formula, space group, case, method, remark, result, experiment
Ag2ZnSnS4, I-42m, -, PBEsol, -, elastic constant C44 25.70 GPa; Poisson's ratio (Hill average) 0.371; longitudinal speed of sound in a polycrystal 4.300 km/s; transverse speed of sound in a polycrystal 1.949 km/s; elastic Debye temperature 232.6 K, -
iron cobalt germanide (Fe2Co2Ge), No. 166, "(0001) slab, 12.4 Å slab", v2-sregTM, -, net magnetic moment 1.6 μB per atom, -
MgSc3Pd2, P4/mmm, "(110) surface, 4.7 Å film", HSE06, -, theoretical band gap 0.0 eV, -
RuRhCo, I4mm, -, PBEsol, doubtful, net magnetic moment 0.3 μB per atom, -
4H-ZnS, -, "point defect Pt_Zn (site 1 of 2), substituted fraction x = 1/16", r2SCAN, -, substitution energy 3.2 eV, -
Hf5C4N, C2/m, "(110) surface, 12.3 Å film", HSE06, -, work function 3.5 eV, -
La3Te2S, No. 164, "(10-10) slab, 11.2 Å slab", r2SCAN, -, mean distance to the nearest neighbour 3.020 Å; distance between the film's outermost nuclei 10.32 Å; shortest distance between two atoms 2.831 Å, -
Fe2Pt2Pd5 intermetallic, No. 12, "(010) slab, 3.8 Å slab", r2SCAN, -, surface energy 1.9 J/m², -
YRu2CP, No. 63, -, r2SCAN, -, volume 15 Å³ per atom, -
FeCo4Ni7, P-1, "(001) surface, 12.0 Å film", LDA, -, density of states within about 0.2 eV of the Fermi level 1.186 states/eV per atom; spin polarisation near the Fermi level -72.89 %; largest spin moment on one atom 2.716 μB, -
rubidium rhenium chloride (Rb2ReCl6), No. 225, "(111) slab, 11.5 Å slab", HSE06, not the ground state, electron affinity 3.5 eV, -
strontium iridium nitride (Sr3IrN3), No. 176, -, r2SCAN, -, volume 19 Å³ per atom, -
rubidium calcium vanadium chloride (RbCaVCl6), No. 149, -, PBEsol, -, net magnetic moment 0.2 μB per atom, -
La2BiTe, R-3m, "(11-20) surface, 4.6 Å film", optB88-vdW, doubtful: it includes the strain energy of another functional's geometry, surface energy 0.8 J/m², -
Hf4FeGa, P4/mcc, "Sn substituting for Ga, 1 in 4", PBEsol, -, density of states within about 0.4 eV of the Fermi level 1.113 states/eV per atom, -
YTeBr, No. 59, "two-dimensional crystal, 1-layer slab", mBEEF, -, ionization potential 6.0 eV, -
epsilon-Ag3Sn, -, -, r2SCAN, -, formation energy 0.0 eV per atom, formation enthalpy = -16.8 kJ/mol (298 K)
rock-salt HoSb, -, "(110) slab, 4.3 Å slab", PBEsol, -, surface energy 0.6 J/m², -
NbPt3 intermetallic, No. 11, "point defect Ag_Nb (site 2 of 2), substituted fraction x = 1/8", r2SCAN, -, substitution energy 2.9 eV, -
Ta2RuPt intermetallic, No. 139, "(100) slab, 4.0 Å slab", HISS+SOC, doubtful: it includes the strain energy of another functional's geometry, surface energy 3.1 J/m², -
Y2Co2Ga intermetallic, No. 127, "neutral point defect Co_Ga, 30-atom supercell, elemental reference states", r2SCAN, -, formation energy 1.8 eV, -
BaSrLa2Co4O10, No. 139, -, PBEsol, doubtful, energy of mixing from BaLaCo2O5 and SrLaCo2O5 in the P4/mmm structure 2.052 meV/atom, -
ordered In0.8Al0.2N, No. 8, "(010) slab, 3.4 Å slab", r2SCAN+D3(BJ), "doubtful: the cells may differ in a second way, such as a distortion that only some of them made, so their differences needn't come from the stated change", ionization potential 5.2 eV, -
CuMoO4-III, -, -, HSE06, not the ground state, theoretical widest gap near the Fermi level 2.722 eV; theoretical gap between filled and empty levels 2.722 eV; largest spin moment on one atom 0.769 μB, -
CoPt2Cu4 intermetallic, No. 71, "(010) slab, 9.0 Å slab", PBEsol, -, net magnetic moment 0.3 μB per atom, -
Sr2Zn6Ga3 intermetallic, No. 189, "(10-10) slab, 13.3 Å slab", r2SCAN+D3(BJ)-ATM, -, density of states within about 0.2 eV of the Fermi level 0.397 states/eV per atom, -
lanthanum yttrium telluride (LaY3Te4), No. 65, "neutral point defect N_i, 48-atom supercell, elemental reference states", r2SCAN, -, formation energy -2.4 eV, -
CoPtCu intermetallic, No. 99, "(110) slab, 3.8 Å slab", r2SCAN, -, work function 5.0 eV, -
L12-ordered AgCu3, -, "(111) slab, 4.3 Å slab", TM, doubtful: it includes the strain energy of another functional's geometry, surface energy 1.6 J/m², -
epsilon-Fe, -, "point defect Co_Fe, substituted fraction x = 1/36", r2SCAN, -, lattice constant a 2.521 Å; lattice constant c 4.388 Å; change in volume per atom 22.47 %, -
Cd4Zn2S3Te3, P3m1, "In substituting for Cd (site 2 of 4), 1 in 12", HSE12, -, theoretical widest gap near the Fermi level 0.547 eV; theoretical gap between filled and empty levels 0.000 eV, -
Hf2Ni2GaBi intermetallic, No. 122, -, PBEsol, -, elastic Debye temperature 324.0 K, -